| Crystal | Symmetry | Theory | Result |
|---|---|---|---|
| Tl2CuCdF6 | I4/mmm, #139 | r2SCAN+U | number of 4d electrons per cadmium atom in filled states 9.9; cadmium 4d band centre (filled states only, valence band top at zero) -5.99 eV; number of 2p electrons per fluorine atom in filled states 5.7; fluorine 2p band centre (filled states only, valence band top at zero) -2.85 eV |
| C6H12N5NaO5 | P-1, #2 | r2SCAN+rVV10 | number of 1s electrons per hydrogen atom in filled states 0.5; hydrogen 1s band centre (filled states only, valence band top at zero) -6.65 eV |
| PoS2 | C2/m | r2SCAN+rVV10 | number of 6p electrons per polonium atom in filled states 3.5; polonium 6p band centre (filled states only, valence band top at zero) -2.78 eV; number of 3p electrons per sulfur atom in filled states 4.3; sulfur 3p band centre (filled states only, valence band top at zero) -3.73 eV |
| AgScHfS4 | Imma, #74 | r²SCAN | number of 4d electrons per silver atom in filled states 9.8; silver 4d band centre (filled states only, valence band top at zero) -3.13 eV; number of 3d electrons per scandium atom in filled states 1.6; number of 5d electrons per hafnium atom in filled states 2.5; number of 3p electrons per sulfur atom in filled states 4.8; sulfur 3p band centre (filled states only, valence band top at zero) -2.92 eV |
| TaNi6In | P4/mmm, #123 | r²SCAN | number of 5p electrons per indium atom in filled states 2.5; occupied In 5p band center relative to the Fermi level -4.19 eV |
| HgSbAs | R3m | r2SCAN+rVV10 | number of 4s electrons per arsenic atom in filled states 1.8; occupied As 4s band center relative to the Fermi level -11.22 eV; number of 4p electrons per arsenic atom in filled states 3.5; occupied As 4p band center relative to the Fermi level -3.89 eV |
| Y4Cu3Au | Pmm2, #25 | r²SCAN | number of 4d electrons per yttrium atom in filled states 2.2; occupied Y 4d band center relative to the Fermi level -1.95 eV; number of 3d electrons per copper atom in filled states 9.7; occupied Cu 3d band center relative to the Fermi level -3.34 eV; number of 5d electrons per gold atom in filled states 9.5; occupied Au 5d band center relative to the Fermi level -5.48 eV |
| Tl3Zn2NiF9 | P-3m1 | r2SCAN+U | number of 3d electrons per nickel atom in filled states 8.1; nickel 3d band centre (filled states only, valence band top at zero) -2.56 eV; number of 2p electrons per fluorine atom in filled states 5.7; fluorine 2p band centre (filled states only, valence band top at zero) -3.32 eV |